Simulation summary

Rh$_4$LiSn$_7$ (#12) (two dopants in close proximity) was studied in LDA (remark: doubtful: it includes the strain energy of another functional's geometry), where its pairwise interaction energy ΔE$_{int}$ (positive = repulsive) equals 0.197 eV. Within r2SCAN+D4, AlZn$_5$SeTe$_5$ (#1) (two dopants in close proximity) (remark: doubtful) is found to have a pairwise interaction energy ΔE$_{int}$ (positive = repulsive) of -1.177 eV. Ba$_{10}$Sr$_5$O$_{13}$Br$_2$ (#12) (two dopants in close proximity) was studied in r2SCAN, where its pairwise interaction energy ΔE$_{int}$ (positive = repulsive) equals -0.498 eV. In6Ga6PN9As2 (P3m1) (middle pair) was studied in SevenNet-0 (machine-learned potential), where its pairwise interaction energy ΔE$_{int}$ (positive = repulsive) equals -0.861 eV. Within PBEsol, Zr$_3$Ti$_5$PN$_7$ (#21) (mid pair) (remark: doubtful) is found to have a pairwise interaction energy ΔE$_{int}$ (positive = repulsive) of 0.774 eV. Pb4Hf2Ti2SeO11 (P1) (close pair) was studied in PBEsol (remark: doubtful: two programs disagree under PBEsol), where its pairwise interaction energy ΔE$_{int}$ (positive = repulsive) equals -1.149 eV. Ga$_{13}$Pb$_2$Al$_{10}$N$_{25}$ (#1) (two dopants in close proximity) was studied in r2SCAN, where its pairwise interaction energy ΔE$_{int}$ (positive = repulsive) equals -0.326 eV. Within HSE06, Mg4Ag4Zn7Ga (C2/m) (close pair) (remark: doubtful: it includes the strain energy of another functional's geometry) is found to have a pairwise interaction energy ΔE$_{int}$ (positive = repulsive) of 0.030 eV. Within HSE06, InSn5Ge6Si4 (P1) (close pair) (remark: doubtful: it includes the strain energy of another functional's geometry) is found to have a pairwise interaction energy ΔE$_{int}$ (positive = repulsive) of 0.044 eV. Within HSEsol, Sc$_6$Al$_2$PO$_{11}$ (#1) (two dopants in close proximity) (remark: doubtful: it includes the strain energy of another functional's geometry) is found to have a pairwise interaction energy ΔE$_{int}$ (positive = repulsive) of -3.744 eV. Within HSE06, Hf$_5$CdSi$_4$ (#83) (mid pair) (remark: doubtful: it includes the strain energy of another functional's geometry) is found to have a pairwise interaction energy ΔE$_{int}$ (positive = repulsive) of -0.223 eV. Within optB88-vdW, Zr$_4$IrPt$_7$Ag$_4$ (#12) (two dopants in close proximity) (remark: doubtful: it includes the strain energy of another functional's geometry) is found to have a pairwise interaction energy ΔE$_{int}$ (positive = repulsive) of -0.012 eV. As$_{14}$Au$_2$Te$_{19}$ (#1) (large pair separation) was studied in optB88-vdW (remark: doubtful: it includes the strain energy of another functional's geometry), where its pairwise interaction energy ΔE$_{int}$ (positive = repulsive) equals -0.280 eV. Within HISS, Ni$_2$B$_2$ClF$_9$ (#1) (mid pair) (remark: not the ground state; doubtful: it includes the strain energy of another functional's geometry) is found to have a pairwise interaction energy ΔE$_{int}$ (positive = repulsive) of -0.196 eV. Within TM, GaAl$_3$B$_4$CN$_7$ (#1) (two dopants in close proximity) (remark: doubtful: it includes the strain energy of another functional's geometry) is found to have a pairwise interaction energy ΔE$_{int}$ (positive = repulsive) of -3.896 eV. Within HSE06+D3(BJ), Ta$_5$CdSe$_{12}$ (#8) (mid pair) (remark: doubtful: it includes the strain energy of another functional's geometry) is found to have a pairwise interaction energy ΔE$_{int}$ (positive = repulsive) of -0.144 eV.